r2SCAN on r2SCAN+rVV10 geometries gives a free-standing (011) slab of monoclinic (P21/c) ZrO2 with 8 cation layers (with 1 NH3 taken up on each face per 38 Å² cell) (remark: not checked against measurements; sensitive to the arrangement of H) a magnitude of the difference between its faces' vacuum levels of 0.01 eV.
r2SCAN+rVV10 predicts that a substrate-free HfO2 film 6 cation layers thick, cut parallel to the (110) plane of the tetragonal P42/nmc crystal (indexed on a 3.6 × 3.6 × 5.2 Å cell, with 1 NH3 taken up on each face per 26 Å² cell) (remark: not checked against measurements; the film left that phase as it relaxed, and what it became depends on the search; sensitive to the arrangement of H) has a magnitude of the difference between its faces' vacuum levels of 0.00 eV.